Pb₄HfZr₃S₁₂ [Pm] by DFT (PBEsol) -> formation energy -1.18 eV/atom
ZrVSnS₆ [P3m1] by DFT-LDA (remark: doubtful: it includes the strain energy of another functional's geometry) -> formation energy -1.08 eV/atom